{"compound": "(Cr0.75Nb0.25)2GaC", "space_group": "#194", "system": "random solid solution", "method": "r²SCAN", "mean nearest-neighbor Cr–C bond distance [Å]": 2.02, "mean nearest-neighbor Nb–C bond distance [Å]": 2.14}
{"compound": "ordered KMgAs0.5P0.5", "space_group": "#99", "system": "phosphorus antisite on the arsenic site, under the most favorable growth conditions for the defect", "method": "r2SCAN+rVV10 with HSE06 band edges", "midgap formation energy [eV]": 0.02}
{"compound": "wurtzite AlN", "system": "magnesium on the aluminum site next to calcium on the aluminum site", "method": "PBE0", "(1+/0) defect level above the top of the valence band [eV]": 0.73, "(0/1-) defect level above the top of the valence band [eV]": 1.28, "(1-/2-) defect level above the top of the valence band [eV]": 2.30}
{"compound": "La2N2Se", "space_group": "#15", "system": "(001) facet, outermost layer N, subsurface La", "method": "r²SCAN", "mean tensile surface stress (τ_11 + τ_22)/2 [N/m]": 0.5}